Computed values

We ran RPBE at r²SCAN's lattice on a complex of a carbon substitutional on oxygen and a scandium substitutional on hafnium in monoclinic HfO2 (charge state +2, 3-fold coordinated O site, C1 symmetry) and found that its minimum C-O bond distance at the defect site is 1.376 Å.
We ran r²SCAN+rVV10 on a C atom (in C5H7O2; bonded to O and 2 C; one of 2 alike) of reacted acetylacetone (enol) (split into C5H7O2 (on Mo) and H (on Mo)) on Mo(110)-(2×1)-O (θ = 1/2, 3-fold hollow sites) (at a coverage of 0.89/nm²) (remark: other products may be lower) and found that its C-O bond distance is 1.31 Å, its minimum bond distance r_min(C–C) is 1.39 Å, its longest C–C bond is 1.48 Å and its vertical position with respect to the top non-H surface atom prior to adsorption is 1.8 Å.
We ran RPBE at r²SCAN's lattice on a complex of a carbon substitutional on oxygen and a magnesium substitutional on silicon in low quartz (SiO2) (charge state 0, C1 symmetry) (remark: the ground state's spin is unsure) and found that its d(C–O) at the defect is 1.365 Å.